{"formula": "scheelite-type CaMoO4", "xc": "derived from HSE06, and from the study of self-trapping (r2SCAN, with the carrier's self-interaction removed)", "theoretical band gap minus the self-trapped hole level depth [eV]": 3.51}